With r2SCAN+rVV10, we obtain for BSeF in #156 a conduction-band density-of-states effective mass of 4.2 m_e, an electron effective density of states (Nc) at room temperature of 2.1e+20 cm^-3, an energy separation to the next conduction band of 1.54 eV, a hole eff. mass of 0.55 m_e, a hole density-of-states effective mass of 2.0 m_e and an effective density of states at the valence band edge at room temperature of 7.3e+19 cm^-3. Calculations on Rb₂CoBr₄ in #62 with r2SCAN+U+rVV10 yield a conduction-band density-of-states effective mass of 11 m_e, an electron effective density of states (Nc) at room temperature of 8.7e+20 cm^-3, an energy offset of the next same-spin conduction band of 0.00 eV, a hole eff. mass of 5.3 m_e, a hole density-of-states effective mass of 6.4 m_e and an effective density of states at the valence band edge at room temperature of 4.1e+20 cm^-3. Calculations on TbAl₄ in #74 with DFT-r2SCAN yield a heat of formation of -0.4 eV per atom. Calculations on Ca2Pd4Sb3As in P-4m2 with DFT-r2SCAN yield a Re εr at 633 nm wavelength of -8.1 and an absorptive part ε2 of the complex permittivity for 633 nm light of 8.3. Calculations on RaLaCrTiO₆ in #216 with DFT-HSE06 yield a calculated smallest direct gap of 3.53 eV and a calculated band gap including spin-orbit coupling of 3.38 eV. With DFT-r2SCAN, we obtain for Y₃Pd₂Au in #123 an electronic density of states N(EF) with SO coupling of 0.61 per eV per atom. Calculations on Sr₈Ca₂Mg in #12 with DFT-r2SCAN yield an interstitial electron count per f.u. of 0.66. With DFT-r2SCAN, we obtain for K₂Li₂HfSe₄ in #12 a non-SOC r2SCAN band gap of 1.41 eV. With r2SCAN shifted to the HSE06 gap, we obtain for La₄SiO₈ in #62 a photon energy at which the direct absorption coefficient reaches 1 μm⁻¹ of 5.99 eV, a calculated E_onset − Eg of 0.29 eV, a photon energy at which the direct absorption coefficient reaches 10 μm⁻¹ of 6.38 eV, a direct contribution to the absorption coefficient at 589 nm of 0.00 per μm and an ideal PCE at 0.5 μm absorber thickness (direct transitions only) of 0.0 %. Calculations on NiSnTe₄ in #10 with DFT-HSE06 yield a calculated band gap including spin-orbit coupling of 0.00 eV. Calculations on Ti₂GaN in #160 with DFT-r2SCAN yield a mean Ti Bader volume of 10.0 Å³, a mean Ga Bader volume of 20.4 Å³ and a mean N Bader volume of 11.2 Å³. With r2SCAN+rVV10 shifted to the HSE06 gap, we obtain for Tb₄N₂Te₃ in #52 a long-wavelength limit of the optical refractive index n∞ of 2.76, an ε∞ of 7.63, a RI at 589 nm of 3.08, a static electronic birefringence of 0.178, a birefringence at 589 nm of 0.296 and a photon energy at which the direct absorption coefficient reaches 1 μm⁻¹ of 2.49 eV. Calculations on HfPdAuGa in #216 with DFT-r2SCAN yield a calculated E_gap of 0.0 eV. With DFT-r2SCAN, we obtain for Bi₃PtO₇ in #20 a ρ of 9.97 g cm⁻³. With r2SCAN+rVV10, we obtain for Rb₂CoPt₂Se₄ in #12 a heat of formation of -0.7 eV per atom. Calculations on Y₅P₄Se in #71 with DFT-r2SCAN (remark: metallic, and in good metals electrons carry most of the heat) yield a B/G of 1.41, a longitudinal sound velocity vL of 6.12 km s⁻¹, a shear-wave speed cs of 3.69 km s⁻¹, a Debye sound velocity vD of 4.08 km s⁻¹, a Debye characteristic temperature of 427 K and a minimum lattice thermal conductivity of 0.93 W/(m·K).